Within DFT (PBEsol), monoclinic AgLiF2 (space group #12) is found to have a shortest distance from Ag to another atom of 2.047 Å.